* NiAl (No. 221), I trapped at a vacancy of Ni: PBEsol on rescaled r2SCAN geometries (remark: not checked against measurements; the lowest interstitial has a host atom off its site, which may take a high barrier to reach; the small cell strains the interstitial, raising its energy) log₁₀ c_v for 50% I trapping at 100 °C (c_v in vacancies per host atom) -53.4, log₁₀ c_v for 50% I trapping at 400 °C (c_v in vacancies per host atom) -28.8, log₁₀ c_v for 50% I trapping at 800 °C (c_v in vacancies per host atom) -17.4